First-principles data

[RPBE at r2SCAN's lattice] α-quartz silicon dioxide (P3_221), interstitial hydrogen (H_i), charge -1, C1 symmetry, local vibrational mode: the 2nd highest of 3, a bend or wag of H across its bond to Si (remark: may lie within the host's longitudinal optical band): harmonic vibrational frequency = 1275 1/cm
[rev-vdW-DF2] otherwise H-passivated (110) surface of Si, band of the Si-H stretch of SiH bonded to Ge and two Si (one mode per cell) at the reacting site before the step SiH4(g) → SiH3* + H* (at two bonded surface atoms (bare Ge and bare Ge)), A_cell = 1.3 nm²: harmonic frequency = 2049 1/cm
[r2SCAN+rVV10] β-phase Si3N4 (0001) surface with areal densities of 6.0 NH2/nm² and 6.0 NH/nm², band of the antisymmetric C-H stretch of CH3 bonded to N (the lower in wavenumber of 2 such; one mode per cell) at the reacting site after the step N-H* + SiMe2(NMe2)2 → N-SiMe(NMe2)2* + CH4, A_cell = 1.5 nm² (remark: such values missed their lab check in r2SCAN+rVV10; the product may have lower forms): harmonic frequency = 2992 1/cm, anharmonic frequency (Morse estimate) = 2854 1/cm, harmonic freq. (deuterated, H → D) = 2212 1/cm
[r2SCAN+rVV10] bare AlN(10-10), band of the antisymmetric Si-C stretch of CH3 bonded to Si (mixed with the rock of CH3 bonded to Si; one mode per cell) at the reacting site after the step SiMe3(NMe2) → SiMe3* + NMe2*, A_cell = 0.9 nm² (remark: the product may have lower forms): harmonic frequency = 706 1/cm
[r2SCAN] wurtzite zinc(II) oxide (P6_3mc), hydrogen–hydrogen complex (H_i–H_i), charge 0, C3v symmetry, local vibrational mode: the 3rd highest of 3, mainly a rattling of the whole H2 molecule: harmonic vibrational frequency = 727 1/cm
[RPBE at r2SCAN's lattice] ferroelectric orthorhombic hafnium dioxide, aluminum–hydrogen complex (Al_Hf–H_i), charge -2, C1 symmetry, local vibrational mode: the 2nd highest of 3: harmonic vibrational frequency (96-site supercell, single k-point) = 1180 1/cm
[PBEsol at r2SCAN's lattice] cubic carbon (Fd-3m), aluminum–hydrogen complex (Al_C–H_i), charge 0, Cs symmetry, local vibrational mode: the highest of 2, an asymmetric C-H-Al stretch: harmonic vibrational frequency = 2542 1/cm
[HSE06 at r2SCAN's lattice] monoclinic zirconium oxide (P2_1/c), lanthanum–hydrogen complex (La_Zr–H_i), charge 0, C1 symmetry, local vibrational mode: the 2nd highest of 2, a bend or wag of H across its bond to O (remark: the structure may be metastable in r2SCAN): harmonic vibrational frequency = 1087 1/cm
[r2SCAN] 4H-carborundum, complex formed by a vanadium-for-silicon substitution and interstitial hydrogen, 4H polytype, charge 0, Cs symmetry, local vibrational mode: the 3rd highest of 3, in a phonon gap (remark: its lab check passed, but had no case like this): harmonic vibrational frequency = 646 1/cm
[HSE06 at r2SCAN's lattice] bixbyite indium sesquioxide, aluminum–carbon complex (Al_In–C_O), charge +4, C1 symmetry, local vibrational mode: the 3rd highest of 7 found about its light atoms (remark: its lab check passed, but had no case like this; further local modes may be missing): harmonic vibrational frequency = 828 1/cm
[rev-vdW-DF2] OH-terminated α-Al2O3(0001) with 15.3 bridging OH nm⁻², band of the bend of OH bonded to two Al (the 3rd highest in wavenumber of 4 such; 2 modes per cell) at the reacting site before the step O-H* + SiMe3Cl → O-SiMe3* + HCl, A_cell = 1.4 nm² (remark: such values missed their lab check in r2SCAN+rVV10; less sure, as it couples to atoms that were held): harmonic vibrational frequency (intensity-weighted average) = 791 1/cm
[HSE06 at r2SCAN's lattice] hexagonal lanthanum(III) oxide (P-3m1), zirconium–oxygen complex (Zr_La–O_i), charge -1, C3 but nearly C3v symmetry, local vibrational mode: the 2nd highest of 2, mostly of atoms other than the defect's O (remark: its lab check passed, but had no case like this): harmonic vibrational frequency = 620 1/cm
[PBEsol] clean Al(111), band of the antisymmetric Hf-Cl stretch of Cl bonded to Hf (2 modes per cell) at the reacting site after the step HfCl4 → HfCl3* + Cl*, A_cell = 1.1 nm² (remark: such values missed their lab check in r2SCAN+rVV10; the product may have lower forms): harmonic vibrational frequency (intensity-weighted average) = 357 1/cm
[RPBE at r2SCAN's lattice] wurtzite gallium(III) nitride (P6_3mc), germanium–lithium complex (Ge_Ga–Li_Ga), charge -1, Cs symmetry, local vibrational mode: the highest of 8, mostly of atoms other than the defect's Li (remark: may lie within the host's longitudinal optical band): harmonic vibrational frequency = 757 1/cm
[r2SCAN] cubic scandium(III) oxide (Ia-3), magnesium–nitrogen complex (Mg_Sc–N_O), charge +2, C1 symmetry, local vibrational mode: the only one, mainly a stretch of O-N (remark: its lab check passed, but had no case like this): harmonic vibrational frequency = 1403 1/cm, harmonic LVM frequency (defect nitrogen as ¹⁵N instead of ¹⁴N) = 1378 1/cm, ω_harm (¹⁶O→¹⁸O, one O at 1.27 Å from defect N) = 1367 1/cm
[r2SCAN+rVV10] amorphous InGaZnO4 with 6.9 OH per nm², band of the Ga-O stretch of OH bonded to Ga (the higher in wavenumber of 2 such; one mode per cell), 1.2 nm² cell (remark: such values missed their lab check in r2SCAN+rVV10; one small patch, and a learned potential made the glass): harmonic frequency = 682 1/cm, harmonic freq. (deuterated, H → D) = 668 1/cm